First-principles data

Formula; Symmetry; System; Method; Remark; Result; experiment
Mg2Cd3Se5; I-4m2; -; LDA; -; "theoretical widest gap near the Fermi level 1.042 eV; theoretical gap between filled and empty levels 1.042 eV"; -
double perovskite NaLa2RuO6; -; point defect Ca(Na), 1 of 4 replaced; r2SCAN; not the ground state; "theoretical widest gap near the Fermi level 0.843 eV; theoretical gap between filled and empty levels 0.000 eV"; -
MgHg2Zn3Te6; Cm; point defect As(Te) (next to 3 Hg and 1 Zn), x_As = 8.33%; rSCAN; -; "theoretical widest gap near the Fermi level 0.782 eV; theoretical gap between filled and empty levels 0.000 eV"; -
Ag2SnTiS4; Pmn21; Li substituting for Sn, 1 in 4; HSE06; doubtful; "theoretical widest gap near the Fermi level 1.235 eV; net spin moment of the cell 0.000 μB; largest spin moment on one atom 0.000 μB"; -
spinel Sc2ZnO4; -; point defect Pb(Sc), 1 of 8 replaced; r²SCAN+rVV10; -; "theoretical widest gap near the Fermi level 1.704 eV; theoretical gap between filled and empty levels 0.000 eV"; -
calcium fluoride; Pnma; point defect Gd(Ca), 1 of 8 replaced; HSE06; doubtful; theoretical widest gap near the Fermi level 6.410 eV; undoped CaF2 (Fm-3m): band gap = 12.5 eV
HCoOCl; P63mc; point defect Fe(Co), x_Fe = 12.5%; M05-2X; doubtful: the cells may be in different spin or electronic states, so their differences needn't come from the stated change; "theoretical widest gap near the Fermi level 7.773 eV; theoretical gap between filled and empty levels 7.773 eV"; -
BaSn5Te6; C2/m; -; DD-r²SCANH; -; "theoretical widest gap near the Fermi level 0.857 eV; theoretical gap between filled and empty levels 0.857 eV"; -